rhombohedral NaGdSe2 (space group R-3m, No. 166) (-2.4% isotropic strain within the (0001) plane) was studied in HSE06, where its V/N equals 25.5 Å³/atom.